Calculated properties

MACE-MPA-0 (machine-learned potential) gives Ni7Pd9 (I4/mmm) (remark: without LO-TO splitting) a highest Γ-point phonon frequency of 221 1/cm.

PET-MAD-S 1.6+D3(BJ) (machine-learned potential) gives Cs₃KAg₂As₂ (Pm) (remark: without LO-TO splitting) a highest Γ-point phonon frequency of 221 1/cm.

AM05 gives SrPtBr₆ (R3̄) (remark: without LO-TO splitting) a highest Γ-point phonon frequency of 228 1/cm.

DFT (PBEsol) gives BaMg₂Si₂O₇ (C2/c) (remark: without LO-TO splitting) a highest Γ-point phonon frequency of 1013 1/cm.

PET-OMAD-S (machine-learned potential) predicts that Y₄Sb₃S (Pmm2) (remark: without LO-TO splitting) has a highest Γ-point phonon frequency of 209 1/cm.

MACE-MPA-0+D3(BJ) (machine-learned potential) predicts that ScCuHfSe4 (Imma) (remark: without LO-TO splitting) has a highest Γ-point phonon frequency of 265 1/cm.

rVV10 predicts that C₁₂H₁₄Cl₂P₂O₈ (P1̄) (remark: without LO-TO splitting) has a highest Γ-point phonon frequency of 3131 1/cm.

r2SCAN meta-GGA predicts that Cu₂MgI₄ (Cmmm) (remark: without LO-TO splitting) has a highest Γ-point phonon frequency of 241 1/cm.

DFT (PBEsol) gives TaAg₅ (C2/m) (remark: without LO-TO splitting) a highest Γ-point phonon frequency of 181 1/cm.

DFT (PBEsol) gives Li2AlH5 (P4/mmm) (remark: without LO-TO splitting) a highest Γ-point phonon frequency of 2295 1/cm.

MACE-MPA-0 (machine-learned potential) gives Sr₂PtNi₃ (R3̄m) (remark: without LO-TO splitting) a highest Γ-point phonon frequency of 172 1/cm.

Stillinger-Weber (force field) predicts that Cd₅ZnS₂Te₄ (P3m1) (remark: without LO-TO splitting) has a highest Γ-point phonon frequency of 400 1/cm.

optB88-vdW predicts that CuInBr₄ (C2/m) (remark: without LO-TO splitting) has a highest Γ-point phonon frequency of 199 1/cm.

HSE06 hybrid DFT predicts that Ta₃PbC (Cmcm) (remark: without LO-TO splitting) has a highest Γ-point phonon frequency of 762 1/cm.

PET-OMAD-S+D3(BJ) (machine-learned potential) gives C₃H₆N₈ (P1̄) (at 1 GPa) (remark: without LO-TO splitting) a highest Γ-point phonon frequency of 3344 1/cm.

PET-OMat-S (machine-learned potential) predicts that DyCu₂Sn₂ (I4/mmm) (remark: without LO-TO splitting) has a highest Γ-point phonon frequency of 202 1/cm.